Crystal; Symmetry; System; Functional; Remark; Maximum local spin moment [μB]
Cs2PuCl6; P-3m1; S substituting for Cl, 1 in 18; r2SCAN; doubtful: the cells may be in different spin or electronic states, so their differences needn't come from the stated change; 4.102
NaTmS2 (11-20); R-3m; 3.9 Å slab; r2SCAN; -; 1.885
K3ReH6; Fm-3m; -; r2SCAN; -; 1.924
CrHfCN; Cm; -; N12; -; 2.103
NiCr2Te4; I41/amd; -; HSE06; doubtful; 3.209
TbSeO3Cl; Pnma; -; r2SCAN; -; 5.873
La2MnNiO6 (010); P21/c; 5.4 Å slab; HSEsol; -; 2.679
Mg2Cr2O7 (110); C2/m; 9.9 Å slab; PBEsol; -; 1.214
NiTaO4; I41md; -; HISS; -; 1.061
MnBiS2Br; C2/m; -; LDA; not the ground state; 4.266
Ba2Fe2OS2F2; I4/mmm; -; HISS; -; 3.540
MgMnHfSe4; Imma; -; r2SCAN; -; 4.501
RbCrI3; C2/m; (100) surface, 6.8 Å film; HSE06; -; 3.837
stannite-type CuMn2InSe4; I-42m; -; PBEsol; -; 4.000
MnBi2S4; C2/m; -; LDA; not the ground state; 4.428
Cs3SO4F; P-43m; neutral H interstitial, 36-atom supercell; BLYP; doubtful: differences from other cells or methods may come from unequal k-meshes, smearings or other settings; 0.368